DFT results

PBEsol on r2SCAN geometries run on TiSi2 (space group Fddd), P on Si's site at the stacking fault on (001), with a shift of 1/4[110], axes b < a < c (remark: not checked against measurements) finished: segregation energy at the site closest to the fault plane (negative = bound) = -0.050 eV
r2SCAN+rVV10 run on NH2/H-terminated AlN(10-10) (one NH2 on each surface Al, one H on each surface N), band of the Mo-O stretch of O bonded to Mo (mixed with the twist of NH2 bonded to Al and Mo; bend of NH bonded to three Al; the lower in wavenumber of 2 such; one mode per cell) at the reacting site after the step N-H* + MoO2Cl2 → N-MoO2Cl* + HCl, cell area 0.9 nm² (remark: the product may have lower forms) finished: harmonic vibrational wavenumber ν̃ = 899 cm-1
HSE06+rVV10 on r2SCAN+rVV10 geometries run on single Zn atom on freestanding h-BN monolayer with a 21.8° tilt grain boundary of pentagon-heptagon (5-7) pairs containing N-N bonds (remark: not checked against measurements) finished: out-of-plane diffusion barrier across the sheet from the top side, from the landing site = 3.31 eV, E_a for penetration of the sheet from below, from the landing site = 3.27 eV
r2SCAN on r2SCAN+rVV10 geometries run on substrate-free ZrO2 film with a thickness of 6 cation layers, cut parallel to the (100) plane of the polar Pca21 crystal, polar axis along c, 1 H2O adsorbed on each surface per 26 Å² cell (remark: the same calculation in r2SCAN+rVV10 missed its lab check) finished: surface energy per unit area (mean of both faces, relative to the crystal and free H2O at 0 K) = 0.38 J/m², mean H2O uptake energy per molecule, relative to the adsorbate-free film (negative if downhill) = -1.810 eV
rev-vdW-DF2 run on Ti(NH2)I3/TiN(100) with mixed N/Ti termination finished: d_N–H of the adsorbed species = 1.02 angstrom
B2GP-PLYP-D3(BJ)//ωB97X-D3(BJ) run on the gas-phase dissociative ionization e⁻ + Nb(NtBu)(NEt2) → Nb(NtBu)⁺ + NEt2 + 2 e⁻ (remark: not checked against measurements; a ground state's spin is unsure) finished: thermochemical onset at 0 K = 9.85 eV
DFT (r2SCAN) run on diffusion of N through the fcc Rh lattice (remark: this method missed its lab check) finished: migration barrier of the interstitial N = 1.24 eV
scalar-relativistic r2SCAN run on pair of neutral Ru and Ba atoms in vacuum, lowest electronic state found, unrestricted calculation finished: number of unpaired electrons (n_α − n_β) at r = 0.35 Å = 0.00, number of unpaired electrons (n_α − n_β) at r = 0.4 Å = 0.00, number of unpaired electrons (n_α − n_β) at r = 0.45 Å = 0.00, number of unpaired electrons (n_α − n_β) at r = 0.5 Å = 0.00, number of unpaired electrons (n_α − n_β) at r = 0.6 Å = 2, number of unpaired electrons (n_α − n_β) at r = 0.8 Å = 2
transition-state theory on r2SCAN+rVV10 run on amorphous SiO2 film surface with an areal OH density of 4.1/nm², reaction O-[C3H9Si]* + MoOCl4 → O-MoOCl3* + [C3H9Si]Cl at a full inhibitor layer of (dimethylamino)trimethylsilane (bound by SiMe3(NMe2) + H* → SiC3H9* + C2H7N; 2.8 per nm²), less one molecule per cell,, surface cell area 1.45 nm², p = 10 Pa (remark: not checked against measurements; from a constrained structure, not a true saddle; one patch of a glass that a learned potential made; the slab has a lower form; with estimated vibrations) finished: log10 of the site-normalised net rate (s⁻¹) at 250 °C, parallel reactions not considered = -14.0, log10 of the site-normalised net rate (s⁻¹) at 400 °C, parallel reactions not considered = -11.0, log10 of the site-normalised net rate (s⁻¹) at 550 °C, parallel reactions not considered = -9.0
DD-PBE0 on HSE06 geometries run on diamond cubic Si, Al_Si-Fe_i complex, spin-3/2 center with charge 0, near-Cs symmetry finished: N↑ − N↓ summed over all Al atoms = 0.06 electrons, N↑ − N↓ summed over all Fe atoms = 2.54 electrons, N↑ − N↓ summed over all Si atoms = 0.39 electrons
transition-state theory on r2SCAN+rVV10 run on amorphous InGaZnO4 film surface with an areal OH density of 6.9/nm², MoO2Cl2 adsorbed on a full inhibitor layer of butanethiol (bound by BuSH + OH* → C4H9S* + H2O; 5.2 per nm²), surface cell area 1.16 nm², p = 10 Pa (remark: not checked against measurements; one patch of a glass that a learned potential made; the slab has a lower form; with estimated vibrations) finished: log10 of the equilibrium fractional coverage by the intact molecule at 400 °C, ignoring reactions = -10.0
B3LYP-D4/C-PCM run on first intermediate in the aqueous oxidation of the Ge-Si bond of GeH(SiH3)F-SiH3 (a cluster model of SiGe) by HO2⁻, 3 further explicit waters, etchant at 1 mol/L, multistep oxidation; at this point: adduct finished: r(Ge–Si_leaving) = 2.394 angstrom, length of the new Ge-O bond = 2.324 angstrom, angle θ between the newly formed bond and the bond to the leaving group (LG) = 87 °
rev-vdW-DF2 run on Pt5P2 (space group C2/c) finished: closest Pt–Pt separation = 2.779 angstrom, shortest P-Pt interatomic distance = 2.320 angstrom
rev-vdW-DF2//r2SCAN+rVV10 run on AlCl3 adsorbate on monoclinic HfO2(001) bearing 7.6 bridging F per nm² from fluorination, non-dissociative adsorption, θ = 0.95 nm⁻² (remark: not checked against measurements; one of several forms of this termination; counts from the monomer, though the vapour can be largely dimers; the surface is metastable, as it has a lower form) finished: E_slab+ads − E_slab − E_ads,free = -2.02 eV
r2SCAN+rVV10 on rescaled r2SCAN geometries run on TiAl3 (space group I4/mmm), Cl trapped at a vacancy of Al, most favorable of the nonequivalent Al sites, Cl surrounded by 4 Ti and 8 Al, counting the cost of creating the vacancy, chemical potentials of Cl from gaseous Cl2 and of Al from its elemental phase (remark: not checked against measurements) finished: solution energy without ZPE correction = 1.12 eV, dissolution energy with r2SCAN zero-point correction = 1.14 eV
r2SCAN+rVV10 run on HCOOH adsorbed at the hydroxylated (001) surface of anatase TiO2, with a terminal OH density of 4.7 nm⁻², non-dissociative adsorption, θ = 0.78 nm⁻² (remark: the real surface's reconstruction is left out) finished: E_def,surf = 0.40 eV, adsorbate preparation energy = 0.16 eV, interaction term of the adsorption energy, with adsorbate and surface in their deformed geometries = -1.45 eV, nonlocal dispersion contribution to the adsorption energy = -0.14 eV, change in zero-point energy upon adsorption = 0.04 eV, highest harmonic ν̃ of the adsorbate = 3057 cm-1